r2SCAN+U+V (U and V by linear response) predicts that Cs$_{2}$V$_{2}$HF$_{5}$ [Amm2, no. 38] (element: V) has a maximum local magnetic moment (r2SCAN+U+V) of 2.07 μB. r2SCAN+U+V (U and V by linear response) gives Cs2NiPdF6 [P4/mmm] (element: Pd) a maximum local magnetic moment (r2SCAN+U+V) of 1.77 μB.